GaAs (F-43m), Si on Ga's site at the Ga core of the 90° Shockley partial, Burgers vector 1/6⟨112⟩, line along ⟨110⟩, glide plane (111), core structure: glide set, with the double-period reconstruction, one defect per 16.0 Å of line; r²SCAN (remark: this method missed its lab check in Si; includes the potential of a charged line, which depends on the cell); binding energy to the dislocation (positive if they attract, charge +1): 0.69 eV
Si (Fd-3m), Lomer edge dislocation with an O interstitial, Burgers vector 1/2⟨110⟩, line along ⟨110⟩, glide plane (001), core structure: 5/7 ring, one defect per 15.4 Å of line; HSE06 on r2SCAN geometries (remark: the same calculation in r2SCAN missed its lab check; the crystal between the cell's cores is strongly sheared); binding energy to the dislocation (positive if they attract, Fermi level 0.23 eV above the valence band): 1.53 eV; binding energy to the dislocation (positive if they attract, Fermi level 0.93 eV above the valence band): 1.53 eV
GaN (P63mc), Ga monovacancy at a mixed-type threading dislocation (b = a + c), 1/3⟨11-23⟩(1-100) slip system, dislocation line along [0001], lowest-energy core configuration found, 1 defect per 10.4 Å of dislocation length; r²SCAN (remark: this method missed its lab check in Si; the core shifts or is rebuilt, so it depends on the defects' spacing; may not be converged with the cell's size; the clean core glided as it trapped holes; a neighbour fills the vacancy at the core or in the bulk); binding energy to the dislocation (positive if they attract, Fermi level 0.5 eV above the valence band): 5.96 eV; binding energy to the dislocation (positive if they attract, Fermi level 1.99 eV above the valence band): 4.23 eV
SiC (P63mc), Ni_i at the Si-terminated core of the 90° Shockley partial of a basal-plane dislocation, 4H polytype, Burgers vector 1/3⟨1-100⟩, line along ⟨11-20⟩, glide plane (0001), core structure: glide set, with the double-period reconstruction, one defect per 12.3 Å of line; HSE06 on r2SCAN geometries (remark: the same calculation in r2SCAN missed its lab check in Si); binding energy to the dislocation (positive if they attract, Fermi level 0.6 eV above the valence band): 2.45 eV; binding energy to the dislocation (positive if they attract, Fermi level 2.91 eV above the valence band): 1.91 eV
Mo (Im-3m), substitutional Fe on the Mo site at the 1/2⟨111⟩ edge dislocation, slip vector 1/2⟨111⟩ on (110), line sense along ⟨112⟩, one defect per 7.7 Å of dislocation length; r2SCAN on PBEsol geometries (remark: this method missed its lab check in other metals; relaxed with another moment than this method's); binding energy to the dislocation (positive if they attract): 0.79 eV